Calculated properties

orthorhombic CoVSe4 (space group Cmmm, orthorhombic) (on the lattice of CoVS4) was studied in PBE, where its DOS within ~0.2 eV of EF equals 0.541 states/eV per atom.
monoclinic RuMo7 (space group P2/m, monoclinic) was studied in PBEsol, where its DOS within ~0.2 eV of EF equals 0.907 states/eV per atom.
Within PBEsol, SiSn (space group Amm2) is found to have a DOS within ~0.2 eV of EF of 0.400 states/eV per atom.
rhombohedral MgGePAs (space group R3m, rhombohedral) was studied in r2SCAN, where its DOS within ~0.2 eV of EF equals 0.286 states/eV per atom.
C15 KBi2 (+2.4% biaxial strain in the (001) plane) was studied in revPBE (remark: doubtful), where its DOS within ~0.2 eV of EF equals 0.602 states/eV per atom.
tetragonal Sr2NbTiO6 (space group P4/mmm, tetragonal) (+4.5% biaxial strain in the (100) plane) was studied in LDA, where its DOS within ~0.2 eV of EF equals 0.206 states/eV per atom, its E_strained − E_unstrained equals 57.91 meV per atom and its mean in-plane normal stress in the tension-positive convention equals 15.71 GPa.
Pt2SiGe (space group Pmc21) (-0.5% biaxial strain in the (001) plane) was studied in PBE, where its DOS within ~0.2 eV of EF equals 0.246 states/eV per atom, its E_strained − E_unstrained equals 0.628 meV per atom and its mean in-plane normal stress in the tension-positive convention equals -1.117 GPa.
Within rSCAN, tetragonal InNiSb2 (space group P-4m2, tetragonal) is found to have a DOS within ~0.2 eV of EF of 0.425 states/eV per atom and a mean Fermi velocity ⟨vF⟩ of 5.513 10⁵ m/s.